First-principles data

BaZn2Sb2 [Pnma, No. 62] by LDA (remark: doubtful: it includes the strain energy of another functional's geometry) => formation energy -0.48 eV per atom
HfTa2Rh3Zn6 [Cmm2, No. 35] by vdW-DF-cx (remark: doubtful: it includes the strain energy of another functional's geometry) => formation energy -0.30 eV per atom